monoclinic ordered In0.2Ga0.8Sb (Cm, #8), Zn_Ga center (site 3 of 4), 25% Zn doping
functional: PBEsol
lattice parameter a: 14.45 Å
unit cell dimension b: 4.321 Å
c: 10.72 Å
average nearest-neighbor distance at the 4-coordinate dopant site: 2.609 Å
ΔV_atom/V_atom: -1.451 %